Compound  Symmetry  System  Method  Shortest O-Ta interatomic distance [angstrom]  Distance from O to the nearest ideal C lattice site (vacant) [angstrom]
ditantalum carbide  P-3m1, no. 164  oxygen trapped by the carbon vacancy, O next to 6 Ta  r2SCAN  2.24  0.00